Simulation summary

Ag4AsH (R-3m) was studied in PET-MAD-S 1.6 (machine-learned potential), where its c11 equals 94.30 GPa, its c12 equals 91.72 GPa, its c13 equals 69.30 GPa, its c33 equals 174.0 GPa and its c44 equals -1.05 GPa. SnSi₆C₃ (Cm) was studied in DFT (r2SCAN), where its average volume per atom equals 13.9 Å3/atom. Al₄P₂AsSb (P-42m) was studied in DFT (r2SCAN), where its formation energy from the elements equals -0.54 eV per atom. Within DFT (r2SCAN), Ba2ZrTiO6 (Fm-3m) (-1% uniaxial strain along [111]) is found to have an average volume per atom of 13.7 Å3/atom. Within DFT-PBE, CSi₂O₆ (C222) is found to have a lowest Γ-point phonon frequency excluding acoustic modes (imaginary reported as negative) of -141.1 cm⁻¹ and an average electronic part of the relative permittivity of 2.571. Sb₄S₄BrI₃ (Pm) was studied in PBE+D3(BJ), where its effective mass of electrons equals 0.34 m₀. Within PET-OMAD-S (machine-learned potential), La-123 (LaBCO) (under 10 GPa) is found to have an average volume per atom of 12.6 Å3/atom. Al₅N₂P₃ (Imm2) was studied in MACE-MPA-0 (machine-learned potential), where its average volume per atom equals 15.8 Å3/atom.